Calculated properties

compound, symmetry, method, "PBEsol coefficient of linear thermal expansion (CLTE) at 300 K, averaged over the three axes [ppm/°C]", average linear thermal expansion coefficient from 300 to 1000 K calculated with PBEsol [ppm/°C], average Grüneisen parameter at 300 K (PBEsol)
δ-YH2, Fm-3m, "PBEsol, quasi-harmonic to first order", 7.0, 12.2, 1.03